Calculated properties

## bare Ru(0001) versus hydroxylated rutile SnO2(110), with 4.7 terminal OH and 4.7 bridging OH per nm², initial uptake of RuO4 with no inhibitor, precursor at 10 Pa
transition-state theory on rev-vdW-DF2//r²SCAN+rVV10 (no better than guessing on published processes) results
remark: this method missed its lab check on sticking probabilities; first steps on ideal surfaces, not a film's selectivity; the limits are for a further step that takes 1 s or no time; this approach missed its lab check on selectivity; uptake on Ru(0001) may be too high
lower limit of log10 of the uptake rate on Ru(0001) over that on SnO2 (150 °C): 14.2
lower limit of log10 of the uptake rate on Ru(0001) over that on SnO2 (250 °C): 12.3
lower limit of log10 of the uptake rate on Ru(0001) over that on SnO2 (350 °C): 11.0
upper limit of log10 of the uptake rate on Ru(0001) over that on SnO2 (150 °C): 26.7
upper limit of log10 of the uptake rate on Ru(0001) over that on SnO2 (250 °C): 24.9
upper limit of log10 of the uptake rate on Ru(0001) over that on SnO2 (350 °C): 23.6